Computed values

A two-dimensional crystal of W$_{2}$SSe$_{3}$ (P2$_{1}$/m, No. 11) (layer count 2) was studied in GLLB-SC (remark: doubtful), where its conduction-band effective mass equals 0.79 m_0.
Within PBEsol, Pb2MoO5 (C2/m) (remark: doubtful) is found to have a conduction-band effective mass of 1.06 m_0.
ScSbSe$_{2}$Te (R3m, No. 160) was studied in LDA, where its conduction-band effective mass equals 0.58 m_0.
Within WC, Ca$_{6}$N$_{2}$SbAs (Fm-3m, No. 225) is found to have a conduction-band effective mass of 0.19 m_0.